Within r2SCAN+D3(BJ), In6S4Se2Te3 (space group Cm) (fixed Sb6S4Se2Te3 cell) is found to have a calculated energy gap of 0.29 eV.
AgAl (space group Pm-3m) was studied in TPSS, where its calculated energy gap equals 0.00 eV.
Within HSE06 hybrid DFT, Hf6CoSe2 (space group P-62m) (uniaxial strain ε = +1.6% along [1-100]) is found to have a calculated energy gap of 0.00 eV.
Mo2Al3 (space group I4/mmm) (P = 4.5 GPa) was studied in HSE06 hybrid DFT, where its calculated energy gap equals 0.00 eV.
CaInCl3 (space group R3m) was studied in r2SCAN meta-GGA, where its calculated energy gap equals 4.20 eV.
Within SCAN+rVV10, KAgCl3 (space group R-3c) (initial space group R-3c) is found to have a calculated energy gap of 0.00 eV.
ScNaSnS4 (space group Imma) (fixed ScAgSnS4 cell) was studied in HISS, where its calculated energy gap equals 2.09 eV.
CrMoP2 (space group P-6m2) (P-6m2 ordering, 6% unlike pairs) was studied in HSE06 hybrid DFT, where its calculated energy gap equals 0.00 eV.